Calculations on MgZn3S2Se2 (Cmm2) with r2SCAN yield a harmonic mean of the directional hole effective masses of 0.399 mₑ.

With r2SCAN, we obtain for LiIn3As2S2 (P-4m2) a harmonic mean of the directional hole effective masses of 0.228 mₑ.

Calculations on tetragonal AgGaS2 (biaxially strained by +1.6% in the (110) plane, cell otherwise fixed) with PBEsol yield a harmonic mean of the directional hole effective masses of 0.349 mₑ and an average in-plane stress (tensile positive) of 2.428 GPa.

With r2SCAN, we obtain for Cs2GeCl5Br (I4mm) (+3% uniaxial strain along [001], other dimensions held) (remark: doubtful) a harmonic mean of the directional hole effective masses of 1.678 mₑ.

With PBEsol+D3(BJ), we obtain for SiCl4 (I-43m) (under 1.5 GPa pressure) a harmonic mean of the directional hole effective masses of 1.424 mₑ.

With r2SCAN+rVV10, we obtain for GeAs4STe6 (P-3m1) a harmonic mean of the directional hole effective masses of 0.226 mₑ.

Calculations on YSc2GaN4 (P1) (P1 configuration, 54% heteroatomic pairs) with TM yield a harmonic mean of the directional hole effective masses of 0.506 mₑ.

With PBEsol, we obtain for K2SrMnV2O8 (P-3m1) (remark: doubtful) a harmonic mean of the directional hole effective masses of 6.264 mₑ.

With PBEsol, we obtain for Al7P5As2 (R3m) a harmonic mean of the directional hole effective masses of 0.393 mₑ.

With LDA, we obtain for Pb2SnI6 (R-3m) (remark: doubtful) a harmonic mean of the directional hole effective masses of 1.409 mₑ.

Calculations on ilmenite-type LiNbO3 (R-3) (+2.25% uniaxial strain along [1-100]) with GLLB-SC (remark: doubtful) yield a harmonic mean of the directional hole effective masses of 2.263 mₑ.

Calculations on PbCd3Te4 (R3m) (using the PbZn3Te4 cell parameters) with PBEsol yield a harmonic mean of the directional hole effective masses of 0.396 mₑ.

Calculations on CaPdO3 (P63/mmc) (at 8 GPa) with PBEsol yield a harmonic mean of the directional hole effective masses of 1.865 mₑ.

Calculations on LiAuCl2 (R-3m) with PBEsol (remark: doubtful) yield a harmonic mean of the directional hole effective masses of 0.892 mₑ.

With r2SCAN+rVV10, we obtain for InAlS2 (Ima2) a harmonic mean of the directional hole effective masses of 0.534 mₑ and a ΔE relative to I4/mcm of 74.81 meV/atom.

Calculations on XeC2O4F2 (C2/m) (-1.5% biaxial strain in the (100) plane) with rVV10 (remark: doubtful) yield a harmonic mean of the directional hole effective masses of 4.176 mₑ.

With PBEsol, we obtain for Li12As2BiP (Imm2) (remark: doubtful: the gap is so narrow that the bands may be inverted) a harmonic mean of the directional hole effective masses of 0.382 mₑ.

With r2SCAN, we obtain for Mg2SiSe4 (Fd-3m) a harmonic mean of the directional hole effective masses of 0.594 mₑ, a shear modulus (VRH average) of 35.58 GPa, a VRH-averaged elastic modulus E of 90.69 GPa, a stiffness matrix element C11 of 102.4 GPa and a stiffness matrix element C12 of 49.35 GPa.

Calculations on CBr4 (I-42m) (under 3 GPa pressure) with SCAN+rVV10 yield a harmonic mean of the directional hole effective masses of 1.011 mₑ.

With PBEsol+D3(BJ), we obtain for NaCdI3 (R-3) (-2% biaxial strain in the (0001) plane) a harmonic mean of the directional hole effective masses of 0.921 mₑ.

With PBEsol, we obtain for cubic perovskite SrTiO3 (applied [001]–[110] shear of +3%) a harmonic mean of the directional hole effective masses of 1.114 mₑ, an optical transition energy (median) of 5.460 eV, an E_strained − E_unstrained of 3.797 meV/atom and a shear stress of 3.422 GPa.

Calculations on Ge6SnSi3C6 (Pm) (-1% (001) biaxial strain) with r2SCAN (remark: doubtful) yield a harmonic mean of the directional hole effective masses of 0.470 mₑ.

With r2SCAN+rVV10, we obtain for SnAsS3 (R-3) a harmonic mean of the directional hole effective masses of 0.718 mₑ.

Calculations on Cs3TaS4 (I-42m) with rSCAN yield a harmonic mean of the directional hole effective masses of 2.436 mₑ.